NiV2F12 (P-1) | rVV10 | lowest zone-center optical phonon frequency (negative if imaginary): 81.83 cm-1
tetragonal Sr2Pd4As3 (I-4m2) | GGA-PBEsol | lowest zone-center optical phonon frequency (negative if imaginary): 61.95 cm-1
CoNi3Cu2 (P3m1) | EAM (force field) | lowest zone-center optical phonon frequency (negative if imaginary): 65.85 cm-1
orthorhombic MgLa2Co2 (Immm) | GGA-PBEsol | lowest zone-center optical phonon frequency (negative if imaginary): 82.49 cm-1